Sr$_{6}$Pt$_{2}$Au (P-31m), (10-10) surface plane, d$_{slab}$ = 12.9 Å
functional: PET-MAD-S 1.6 (machine-learned potential)
surface energy γ: 0.7 J m-2

SrCaGe (P4/nmm), (100) surface, 22.0 Å film
functional: MACE-MPA-0 (machine-learned potential)
surface energy γ: 0.5 J m-2

BaSrBiF$_{2}$ (I4mm), (100) surface plane, d$_{slab}$ = 6.2 Å
functional: LDA
surface energy γ: 0.8 J m-2

La$_{2}$CrO$_{6}$ (C2/c), (001) surface plane, d$_{slab}$ = 16.0 Å
functional: r2SCAN
surface energy γ: 0.7 J m-2